First-principles data

Within DD-PBE0 on HSE06 geometries, Pt incorporated on the Ti sublattice (Pt_Ti) in rutile titanium(IV) oxide (charge -1, spin 1/2, about D2h symmetry, nucleus: Ti with 6 O at 1.91 to 2.01 Å, 2.95 Å from the atom with the most spin, mean of 2 alike) (remark: not checked against measurements) is found to have a CQ(⁴⁷Ti) of 17.7 MHz.